Calculated properties

Formula & Symmetry & Case & Theory & Surface formation energy of the most stable termination of the (012) facet at the upper limit of the barium chemical potential [J/m^2] \\
\hline
barium zinc oxide & No. 152 & face: (0 1 2), rich: Ba & r2SCAN & 0.84 \\